DFT results

1. Zr₄Mn₃Rh (space group P4/mmm, tetragonal): DFT (PBEsol) total magnetic moment per atom 0.15 μB per atom
2. Zn₂Sn₂Ge₂P₂BiAs (space group P1, triclinic), (1+1) SL: HISS (remark: doubtful) calculated E_gap 0.46 eV
3. Ba₂PtAu (space group R3m, rhombohedral): DFT (PBEsol) V/N 38.0 Å³ per atom
4. In₂SeSH₂ (space group Pm, monoclinic), (2+2) SL: MS0 me* 0.31 mₑ